Simulation summary

Task: estimate the CAM-B3LYP result for Ca4Sc4Ga2O13 in I-42m (remark: doubtful: it includes the strain energy of another functional's geometry).
Answer: energy of mixing from Ca4Sc6O13 and Ca4Ga6O13 in the I-43m structure 2.984 meV/atom

Q: What does DFT (r2SCAN) give for Ca4ScGa5O13 in I-4 (remark: doubtful: the cell and its end members may not have kept one structure)?
A: The energy of mixing from Ca4Sc6O13 and Ca4Ga6O13 in the I-43m structure is -7.976 meV/atom.